Calculated properties

## cubic Ba2RuO6 [Fm-3m, No. 225]
r²SCAN results
net magnetic moment: 0.0 μB per atom